Within PET-OMat-S (machine-learned potential), Na-site Li (Li(Na)) in CsNa2H3 [#71] (substituted fraction x = 1/18) is found to have a substitution energy E_sub of -0.2 eV. Within HSE06, Au substituting for Ir in Ca4Ir [Pm-3m] (1 in 8) is found to have a substitution energy E_sub of -1.0 eV. Al-site Ga (Ga(Al)) in Pt5AlSi [#123] (substituted fraction x = 1/4) was studied in PBEsol, where its substitution energy E_sub equals 1.1 eV. Within PBEsol, Fe-site Al (Al(Fe)) (next to 5 Co and 3 Fe) in Fe5Co3 [#166] (substituted fraction x = 1/20) is found to have a substitution energy E_sub of -1.1 eV. Ga-site Pb (Pb(Ga)) (8-fold site) in La2Pt4PdGa3 [#21] (substituted fraction x = 1/9) was studied in HSE06 (remark: doubtful: it includes the strain energy of another functional's geometry), where its substitution energy E_sub equals 0.5 eV. Hf-site Na (Na(Hf)) (4-fold site) in Hf3Ge2 [#127] (substituted fraction x = 1/18) was studied in r2SCAN+SOC (remark: doubtful: it includes the strain energy of another functional's geometry), where its substitution energy E_sub equals 2.2 eV. Within HSE06, Cu-site Ag (Ag(Cu)) (site 2 of 5) in SrZrCu10 [#47] (substituted fraction x = 1/20) is found to have a substitution energy E_sub of -0.1 eV. Within LDA, Si-site W (W(Si)) in orthorhombic silicon disulfide (substituted fraction x = 1/16) (remark: doubtful: it includes the strain energy of another functional's geometry) is found to have a substitution energy E_sub of 2.6 eV.